First-principles data

tetragonal AgIn₂Y₂ (space group P4/mbm, no. 127) / r²SCAN / mean Bader charge (Y): 1.53 e / mean Bader charge (Ag): -0.88 e / mean Bader charge (In): -1.09 e
tetragonal Al₈NiSc₂ (space group P4/mmm, no. 123) / r²SCAN / mean Bader charge (Sc): 1.28 e / mean Bader charge (Ni): -3.71 e / mean Bader charge (Al): 0.14 e
trigonal O₆TiWZn (space group P-31c, no. 163) / r²SCAN / mean Bader charge (Zn): 1.47 e / mean Bader charge (Ti): 2.33 e / mean Bader charge (W): 3.12 e / mean Bader charge (O): -1.15 e
monoclinic BiGaY₄ (space group C2/c, no. 15) / r²SCAN / mean Bader charge (Y): 1.07 e / mean Bader charge (Ga): -2.25 e / mean Bader charge (Bi): -2.04 e
monoclinic Au₂GdO₄ (space group C2/c, no. 15) / r²SCAN / mean Bader charge (Gd): 2.23 e / mean Bader charge (Au): 0.97 e / mean Bader charge (O): -1.04 e
triclinic AsBi₂₅O₃₉ (space group P1, no. 1) / r²SCAN / mean Bader charge (Bi): 1.82 e / mean Bader charge (As): 2.75 e / mean Bader charge (O): -1.24 e
monoclinic KPPbSe₄ (space group P2₁/m, no. 11) / r2SCAN+rVV10 / mean Bader charge (K): 0.83 e / mean Bader charge (Pb): 1.03 e / mean Bader charge (P): 0.55 e / mean Bader charge (Se): -0.60 e
K3ErSi2O7 (space group P63/mcm) / r²SCAN / mean Bader charge (K): 0.85 e / mean Bader charge (Er): 2.26 e / mean Bader charge (Si): 3.31 e / mean Bader charge (O): -1.63 e
LaPdGe (space group P-6m2) / r²SCAN / mean Bader charge (La): 1.59 e / mean Bader charge (Pd): -0.89 e / mean Bader charge (Ge): -0.70 e
orthorhombic Au₉La₃Sn₂ (space group Immm, no. 71) / r²SCAN / mean Bader charge (La): 1.71 e / mean Bader charge (Au): -0.67 e / mean Bader charge (Sn): 0.45 e
Mg2In3Ga4 (space group C2/c) / r²SCAN / mean Bader charge (Mg): 1.49 e / mean Bader charge (In): -0.35 e / mean Bader charge (Ga): -0.48 e
NbTe2I2 (space group C2/m) / r2SCAN+rVV10 / mean Bader charge (Nb): 1.32 e / mean Bader charge (Te): -0.19 e / mean Bader charge (I): -0.48 e
tetragonal InPd₅Se (space group P4/mmm, no. 123) / r²SCAN / mean Bader charge (Pd): -0.13 e / mean Bader charge (In): 0.86 e / mean Bader charge (Se): -0.19 e
monoclinic InSc₂Te₆Tl₃ (space group C2/m, no. 12) / r2SCAN+rVV10 / mean Bader charge (Tl): 0.48 e / mean Bader charge (Sc): 1.70 e / mean Bader charge (In): 0.94 e / mean Bader charge (Te): -0.96 e
NH4Fe(HCO2)Cl2 (space group C2/c) / r2SCAN+U+rVV10 / mean Bader charge (N): -1.17 e / mean Bader charge (H): 0.42 e / mean Bader charge (Fe): 1.43 e / mean Bader charge (C): 1.70 e / mean Bader charge (O): -1.29 e / mean Bader charge (Cl): -0.74 e
tetragonal NiPtSi₂ (space group P4mm, no. 99) / r²SCAN / mean Bader charge (Ni): -0.27 e / mean Bader charge (Pt): -1.38 e / mean Bader charge (Si): 0.83 e